First-principles data

monoclinic NaLiCO₃ in C2/m; RPBE+D3 (remark: doubtful: it includes the strain energy of another functional's geometry); energy of mixing from Na2CO3 and Li2CO3 in the C2/m structure: 57.29 meV/atom